First-principles data

PBEsol predicts that HfTiMo2O10 (space group P-1) (+2.4% uniaxial strain along [001]) has a computed minimum direct band gap of 2.250 eV.